DFT results

PET-OMat-S (machine-learned potential) predicts that Co₂S₂₅ in P1 (dopants far apart) (remark: doubtful: it includes the strain energy of another functional's geometry) has a pair binding energy (negative = bound) of -1.001 eV.
PBEsol predicts that the (110) facet of Ba₂IrAuGe in P4/nmm (8.7 Å thick film) has a mean nearest-neighbor separation of 2.879 angstrom, a slab thickness between the outermost nuclei of 7.153 angstrom and a closest atom–atom distance of 2.426 angstrom.